Calculated properties

Crystal	System	Functional	Isotropic ¹⁴N hfcc [MHz]	¹⁴N anisotropic hyperfine constant b (A∥ = a + 2b) [MHz]	Quadrupolar coupling constant C_Q for nitrogen-14 [MHz]	Spin density integrated over the atom's Voronoi cell [electrons]
w-aluminium nitride	Ca–Ti complex (Ca_{Al}–Ti_{Al}), charge +1, spin 1/2, about C1 symmetry, nucleus: N with 3 Al at 1.90 to 1.94 Å and 1 Ca at 2.21 Å, with the most spin	PBEsol on HSE06 geometries	15.3	25.3	3.19	0.537